First-principles data

Ca4PtAu (space group C2/c, no. 15) by DFT-r2SCAN -> reflectance at a wavelength of 450 nm 59 %, reflectance at a wavelength of 550 nm 67 %, reflectance at a wavelength of 633 nm 68 %, reflectance at a wavelength of 650 nm 68 %
orthorhombic potassium thioantimonate by r2SCAN+rVV10 -> energy offset between the first and second valence bands 0.01 eV
La2Pd4Ga5 (space group Fmmm, no. 69) by DFT-r2SCAN -> ΔHf -0.81 eV atom⁻¹
LaRhPdGe2 (space group P4/nmm, no. 129) by DFT-r2SCAN -> Pd 4d electron count per atom (filled states) 9.2, centroid of the occupied Pd 4d PDOS (EF = 0) -3.39 eV, Ge 4s electron count per atom (filled states) 1.4, centroid of the occupied Ge 4s PDOS (EF = 0) -8.92 eV, Ge 4p electron count per atom (filled states) 2.7, centroid of the occupied Ge 4p PDOS (EF = 0) -3.14 eV